Computed values

Compound; Space group; Functional; Volume [Å³/atom]
Sc2PtSi; Amm2; r2SCAN+rVV10; 18.4